Calculated properties

crystal & symmetry & functional & remark & B0 [GPa] \\
\hline
AlGaIrCa & R3m & MACE-MPA-0 (machine-learned potential) & - & 67 \\
Ni3Pt5Co2 & C2/m & EAM (force field) & - & 222 \\
Ta5Mo3 & P4/mmm & DFT-PBEsol & - & 235 \\
Zn4Ni4Co4TiZr3 & I-42m & SevenNet-0 (machine-learned potential) & doubtful: it relaxed to a cell whose proportions differ from the given one's by over 8% & 150 \\
ZnMgAlSbO6 & R3 & SevenNet-l3i5+D3(BJ) (machine-learned potential) & - & 187 \\
Hg8Se3STe4 & C2 & Stillinger-Weber (force field) & - & 48 \\
CuNa5N2 & I4/mmm & MACE-MPA-0 (machine-learned potential) & - & 29 \\
PdPtHf4 & P4/mmm & DFT-HSE06 & - & 147 \\
Ni2BaSi & Pmmn & DFT-PBEsol & - & 70 \\
AlZn2AgS4 & I-42m & PET-OMat-S (machine-learned potential) & - & 67 \\
Ga2In5AlTe2Se6 & Pm & PET-MAD-S 1.6+D3(BJ) (machine-learned potential) & - & 29 \\
Sn2SO3 & R-3m & DFT-PBEsol & - & 78 \\